* gas-phase dissociative ionization e⁻ + InMe2(GeH3) → InMe(GeH3) + CH3⁺ + 2 e⁻: PBE0-D3(BJ)//ωB97X-D3(BJ) (remark: not checked against measurements) thermochemical threshold energy at 0 K 12.55 eV